Calculated properties

gold was studied in PBEsol (remark: doubtful), where its ⟨dNN⟩ equals 2.901 Å and its mean distance between the gold site and the 12 closest atoms equals 2.901 Å.

ordered ZnGa0.5In1.5O4 (R-3m) was studied in PET-OMat-S (machine-learned potential), where its cell volume per atom equals 12.6 Å³ per atom.